crystal & symmetry & functional & remark & formation energy referenced to the Pm phases of Sn$_2$Ge$_2$Se$_3$Te and Sn$_2$Ge$_2$S$_3$Te [meV atom⁻¹] \\
\hline
Sn2Ge2Se2STe & Pm & PET-MAD-S 1.6 (machine-learned potential) & doubtful: it includes the strain energy of another functional's geometry & 5.687 \\